Computed values

magnesium aluminate spinel [Fd-3m], As_Al defect / DFT-HSE06 / dNN(As–O) at q = +2: 1.83 angstrom / off-center distance of the As dopant, charge state +2: 0.00 angstrom / dNN(As–O) at q = 0: 2.09 angstrom / off-center distance of the As dopant, charge state 0: 0.00 angstrom / dNN(As–O) at q = -2: 2.14 angstrom / off-center distance of the As dopant, charge state -2: 0.01 angstrom
overall reaction RhF₆(g) + (3/2) N₂H₄(g) = Rh(s) + (3/2) N₂(g) + 6 HF(g) / ωB97M(2) with measured sublimation enthalpies (remark: the same calculation in ωB97M-V missed its lab check) / ΔHr at 298 K: -11.15 eV
Pd at the Cu/TiN coincidence phase boundary with (111) planes facing each other and Ti-terminated TiN, one solute atom per 0.66 nm², with TiN strained -2.4% and -2.4% to fit a 4:3 surface-cell match at 30° rotation / DFT-r2SCAN (remark: not checked against measurements; an idealized interface, with no sites tried inside the TiN) / segregation energy at the preferred site with respect to the substitutional position in bulk Cu (negative = exothermic): -0.26 eV
atomic P on the Al/Sc-terminated Al3Sc(111) surface, 1.1 P atoms/nm², most stable site / RPBE on rescaled rev-vdW-DF2 geometries (remark: the same calculation in rev-vdW-DF2 missed its lab check on pure metals) / ΔE_P = E(P*) + (3/2) E(H₂, gas) − E(*) − E(PH₃, gas): -1.03 eV
HF-induced splitting of Ga(OH)₂(H₂O)-SbH₂ (GaSb model cluster) at its Ga–Sb bond under aqueous conditions, 3 additional explicit H₂O, etchant at 1 mol L⁻¹, path starting with binding of the new group at the metal center / r2SCAN-D4/SMD//B3LYP-D4 (remark: this method missed its lab check; the change with temperature is unreliable; the metal has fewer neighbors than in many solids, so may react far more easily than its film; the metal may hold too few waters; ωB97M-V's barriers on metals are below measured ones) / log10 of the pseudo-first-order Eyring rate constant per bond in s⁻¹ at 80 °C and 1 mol/L etchant: -2.8
non-crystalline Al₂O₃ with 7.2 surface OH groups per square nanometer, tricarbonyl(cycloheptatriene)molybdenum adsorbed on a full inhibitor layer of butylphosphonic acid (bound by BuPO3H2 + OH* → PC4H10O3* + H2O; 5.4 per nm²), 1.11 nm² supercell / rev-vdW-DF2//r2SCAN+rVV10 (remark: not checked against measurements; one patch of a glass that a learned potential made; the reference layer relaxed to a lower form; the slab has a lower form) / molecular ΔE_ads (negative for binding): -0.65 eV
gaseous HfCp(NMe2), name: (cyclopentadienyl)(dimethylamido)hafnium / binary-encounter-Bethe (BEB) theory on Hartree-Fock orbitals with an ωB97M-V threshold (remark: not checked against measurements; Hartree-Fock's electronic state may differ from DFT's; spin-contaminated) / Maxwellian-averaged ionization rate coefficient at an electron temperature of 2 eV: 2.8e-15 m³/s / Maxwellian-averaged ionization rate coefficient at an electron temperature of 3 eV: 1.3e-14 m³/s / Maxwellian-averaged ionization rate coefficient at an electron temperature of 5 eV: 5.3e-14 m³/s / Maxwellian-averaged ionization rate coefficient at an electron temperature of 10 eV: 2.1e-13 m³/s
gaseous Hf(SiMe3)(OMe)3, name: trimethoxo(trimethylsilyl)hafnium / binary-encounter-Bethe (BEB) theory on Hartree-Fock orbitals with an ωB97M-V threshold (remark: not checked against measurements; Hartree-Fock's electronic state may differ from DFT's) / 50 eV total electron ionisation (EI) cross-section: 27.4 Å² / 70 eV total electron ionisation (EI) cross-section: 29.2 Å² / 100 eV total electron ionisation (EI) cross-section: 28.6 Å² / 200 eV total electron ionisation (EI) cross-section: 22.9 Å² / 500 eV total electron ionisation (EI) cross-section: 13.6 Å² / 1000 eV total electron ionisation (EI) cross-section: 8.24 Å²
clean ruthenium (0001) surface, ordered monolayer of the sulfonic acid C12H26O3S (R-SO3H → RSO3* + ½ H2, R = dodecyl), packing density 3.97 molecules/nm², 1 per supercell / optB88-vdW on rev-vdW-DF2 geometries (remark: this kind of calculation missed its lab check; such changes were mostly too negative; noisy by about 0.05 eV) / work function change upon coating: -2.83 eV
gas-phase dissociative electron attachment e⁻ + AlH3(PMe3) → AlH2(PMe3) + H⁻ / ωB97M-V//ωB97X-D3(BJ) (remark: not checked against measurements) / 0 K thermochemical limit for the reaction: 2.92 eV
4H-silicon carbide [P6₃mc], Ge_Si-V_C, 4H polytype, charge +1, spin 1/2, on the hexagonal site of Si and the quasi-cubic site of C, about Cs symmetry, nucleus: C with 4 Si at 1.86 to 1.89 Å, 1.86 Å from the atom with the most spin, mean of 2 alike / DD-PBE0 on HSE06 geometries / isotropic ¹³C hyperfine coupling constant: 14.5 MHz / dipolar part of the ¹³C hyperfine interaction, (A∥ − A_iso)/2: 2.48 MHz / Voronoi atomic spin population ρ: 0.026 electrons
gaseous SiCl2(OCH2CF3), name: dichloro(2,2,2-trifluoroethoxo)silicon / ωB97M-V//ωB97X-D3(BJ) (remark: not checked against measurements) / adiabatic IE with rearrangement upon ionization: 6.55 eV
non-crystalline HfO₂ with 6.7 surface OH groups per square nanometer, bis(cyclopentadienyl)dimethylhafnium adsorbed on a full inhibitor layer of butanethiol (bound by BuSH + OH* → C4H9S* + H2O; 3.3 per nm²), less one molecule per cell,, 1.19 nm² supercell / transition-state theory on ωB97M-V//r2SCAN+rVV10 (remark: not checked against measurements; one patch of a glass that a learned potential made; with estimated vibrations) / Arrhenius activation energy for molecular desorption (250 °C): 0.83 eV / log10 of the molecular desorption rate constant in s⁻¹ at 150 °C: 7.9 / log10 of the molecular desorption rate constant in s⁻¹ at 250 °C: 9.8 / log10 of the molecular desorption rate constant in s⁻¹ at 350 °C: 11.1
amorphous phase of In-Ga-Zn-O with 3:1:2 cation stoichiometry, Ga atom (neighbours O at 1.83, 1.84, 1.88 and 1.96 Å; nearest metal Zn at 2.91 Å; 2.88 Å from the defect) at interstitial H (charge +1; as a hydroxyl; nearest metals In at 2.6 Å, In at 2.7 Å, Ga at 2.9 Å, In at 3.0 Å and Ga at 3.1 Å) / LAK ΔSCF on r2SCAN geometries (remark: not checked against measurements; a learned potential made the glass; without the cell's charged background, about 0.2 eV higher per unit of positive charge) / ΔBE(Ga 2p) relative to the Ga mean in the defect-free film: 0.11 eV
polar orthorhombic (Pca21) Hf0.5Zr0.5O2, (101) film at +1% biaxial strain, one quasi-random Hf16Zr16O64 cell, single domain, axis 1 the long one and 3 along the polarization as counted from fluorite / DFT-PBEsol (remark: not checked against measurements) / effective piezoelectric coefficient d33,f of a clamped film along the film normal: -3.10 pm/V
diamond-cubic germanium, Cl_Ge defect / DFT-r2SCAN / Bader charge of the Cl atom in charge state +1: -0.58 e / Bader charge of the Cl atom in charge state 0: -0.59 e / Bader charge of the Cl atom in charge state -1: -0.66 e
amorphous SiO₂ surface carrying 4.1 × 10¹⁴ OH/cm², band of the O-H stretch of OH bonded to Si (2 modes per cell) at the reacting site before the step O-H* + SiH2I2 → O-SiH2I* + HI, cell area 1.5 nm² / DFT-PBEsol (remark: not checked against measurements; one small patch, and a learned potential made the glass; rough, from few k-points) / infrared band strength per cell, summed over the two in-plane axes: 160 km/mol
bixbyite In2O3 [Ia-3], Ga on In's site next to a vacancy of In, charge 0, spin 1/2, on the In site with 6 O at a mean 2.19 Å and the In site with 6 O at a mean 2.19 Å, about C1 symmetry, nucleus: O with 1 O at 1.31 Å and 2 In at 2.45 to 2.49 Å, with the most spin / DD-PBE0 on HSE06 geometries / isotropic hyperfine parameter a for ¹⁷O: -49.5 MHz / A_dip(¹⁷O) (A∥ = A_iso + 2A_dip): -86.6 MHz / Voronoi atomic spin population ρ: 0.495 electrons
gas-phase reaction BiH2(SH) → BiH2 + SH / ωB97M-V//PBE0-D3(BJ) (remark: not checked against measurements) / bond dissociation enthalpy at 298 K: 223.1 kJ mol⁻¹ / Gibbs free energy of reaction at 298 K and 1 bar: 183 kJ mol⁻¹ / Gibbs free energy of reaction at 500 K and 1 bar: 155 kJ mol⁻¹ / Gibbs free energy of reaction at 700 K and 1 bar: 128 kJ mol⁻¹
SiF-covered Si/Ti-terminated C54-TiSi₂(131) (a < b < c setting), surface cell area 1.11 nm² / optB88-vdW//rev-vdW-DF2 (remark: not checked against measurements) / average formation energy per adsorbate at a coverage of 3.6 nm⁻², relative to gas-phase HF, SiH₄ and H₂: -1.75 eV / average formation energy per adsorbate at a coverage of 5.4 nm⁻², relative to gas-phase HF, SiH₄ and H₂: -1.70 eV / average formation energy per adsorbate at a coverage of 7.2 nm⁻², relative to gas-phase HF, SiH₄ and H₂: -1.60 eV / average formation energy per adsorbate at a coverage of 9.0 nm⁻², relative to gas-phase HF, SiH₄ and H₂: -1.53 eV / average formation energy per adsorbate at a coverage of 10.9 nm⁻², relative to gas-phase HF, SiH₄ and H₂: -1.42 eV / average formation energy per adsorbate at a coverage of 12.7 nm⁻², relative to gas-phase HF, SiH₄ and H₂: -1.28 eV
amorphous phase of In-Ga-Zn-O with 1:3:2 cation stoichiometry, Zn atom (neighbours O at 1.87, 1.96, 2.05 and 2.08 Å; nearest metal Ga at 2.79 Å; 2.65 Å from the defect) at interstitial H (charge +1; as a hydroxyl; nearest metals Ga at 2.5 Å, Zn at 2.6 Å, Zn at 2.6 Å, Zn at 2.7 Å and Zn at 2.7 Å) / DFT-r2SCAN (remark: such values missed their lab check; a learned potential made the glass) / C_Q(⁶⁷Zn): -28.8 MHz / EFG tensor asymmetry: 0.22
TiN(100) surface without adsorbates, reaction MoO2Cl2 → MoO2Cl* + Cl* (dissociative adsorption), 1.16 nm² surface cell / RPBE//r2SCAN+rVV10 (remark: r2SCAN+rVV10 missed its lab check on barriers) / activation barrier from the adsorbed state: 0.77 eV / ETS − E(separated reactants): -1.67 eV / barrier for the reverse reaction: 0.35 eV
O interstitial at the asymmetric Σ27 (1 -4 1)/(-11 -4 5) grain boundary in bcc W (θ = 35.4°), rank 2 among 88 sites, lowest MLIP energy first, solute density 0.78 nm⁻² / DFT-r2SCAN (remark: the solute changed the boundary's structure) / closest O-W approach: 2.02 angstrom / Bader charge qB of the O impurity: -1.30 e / Voronoi volume of the O solute: 12.6 Å^3
silicon (Si) [Fd-3m], N substituting for Si at the 90° Shockley partial, Burgers vector 1/6⟨112⟩, line along ⟨110⟩, glide plane (111), core structure: glide set, with the double-period reconstruction, one defect per 15.4 Å of line / DFT-r2SCAN / distance between N and its closest neighboring atom at the core, charge 0: 1.8 angstrom / Löwdin charge on N at the dislocation core in charge state 0: -0.88 e / local magnetic moment of N at the dislocation core, charge state 0 (Hirshfeld partitioning): 0.05 μB / distance r from the core center, most stable site, charge state 0: 4.1 angstrom / Voronoi excess volume, before segregation, of its most favourable core site at charge 0: -5.0 %
amorphous phase of In-Ga-Zn-O with 10:1:1 cation stoichiometry, In atom (bonded to 5 O; 3.41 Å from the defect) at interstitial H (charge -1; as H on metal; nearest metals In at 1.9 Å, In at 2.2 Å, In at 2.5 Å, In at 3.4 Å and In at 3.6 Å) / DFT-r2SCAN (remark: not checked against measurements; a learned potential made the glass; usually not the lowest form at this charge; includes a lasting rearrangement of the glass; without the cell's charged background, about 0.2 eV higher per unit of positive charge; with the core hole its sign may differ) / initial-state In 1s core-level binding energy shift relative to the In average in the defect-free film: -0.12 eV / defect-induced initial-state shift in the In 1s binding energy of the same atom: -0.01 eV
tantalum hemicarbide (Ta₂C) [P-3m1], vacancy-mediated Co diffusion, occupying the Ta lattice site, associated with a missing Ta atom / RPBE on r2SCAN geometries (remark: the same calculation in r2SCAN missed its lab check) / extrinsic diffusion activation energy (fixed vacancy concentration): 2.18 eV
gas-phase reaction ZnCl2 + H2S → ZnCl(SH) + HCl / transition-state theory on r2SCAN-D4//PBE0-D3(BJ) (remark: not checked against measurements; the saddle lies below the separated products; the barrier from the reactants' complex may be much higher) / log10 of the rate per molecule in s⁻¹ at a co-reactant partial pressure of 100 Pa and 200 °C: 2.3 / log10 of the rate per molecule in s⁻¹ at a co-reactant partial pressure of 100 Pa and 300 °C: 2.6 / log10 of the rate per molecule in s⁻¹ at a co-reactant partial pressure of 100 Pa and 400 °C: 2.8
Cu(Cl) Σ11 (113)/[1-10] symmetric tilt grain boundary, fcc Cu host with Cl at the boundary, on the most open Cu site of the GB, 1 solute/0.85 nm² / DFT-r2SCAN (remark: this method missed its lab check) / segregation energy relative to a substitutional site in bulk Cu (negative = favorable segregation): -0.38 eV
gas-phase dissociative ionization e⁻ + Ir(OMe) → Ir⁺ + OCH3 + 2 e⁻ / CCSD(T)//ωB97X-D3(BJ) (remark: not checked against measurements; a ground state's spin is unsure) / 0 K thermochemical limit for the reaction: 11.57 eV
molybdenum (Mo) [Im-3m], relaxed [100] tensile loading at a fixed hydrostatic pressure of 8 GPa, with the pressurized crystal as the stress and strain reference / DFT-PBEsol / true axial stress σt under 12.5% tensile strain: 32.1 GPa / true axial stress σt under 13.8% tensile strain: 31.2 GPa / true axial stress σt under 15% tensile strain: 29.5 GPa
reaction H2* → 2 H* on Al/Ni-terminated NiAl(110) precovered with 8.5 O per nm², surface cell area 0.94 nm² / rev-vdW-DF2 (remark: this method missed its lab check on clean surfaces' barriers) / activation barrier relative to the adsorbed reactant: 0.41 eV / Ea,rev (from separately adsorbed products): 0.29 eV / transition-state energy referenced to the vapor-phase reactant: 0.33 eV / difference in gas-referenced transition-state energy between the covered and clean surfaces (covered − clean): 0.16 eV
bare (0001) β-Si₃N₄, N atom (bonded to 2 C and Hf) of intact adsorbed Hf(NMe2)4, adsorbed at an areal density of 0.67/nm² / r2SCAN ΔSCF on r2SCAN+rVV10 geometries (remark: not checked against measurements; the surface is metastable, as it has a lower form; partly dissociated, with a bond stretched by over 18%) / ΔEB(N 1s) vs. N bonded to 2 C and 1 Hf in Hf(NMe2)4(g): 0.44 eV / initial-state N 1s binding energy shift (vs. N bound to 2 C and Hf in gaseous TDMAH): 1.51 eV / ΔBE_final-state(N 1s) vs. N bonded to 2 C and Hf in Hf(NMe2)4(g): -1.07 eV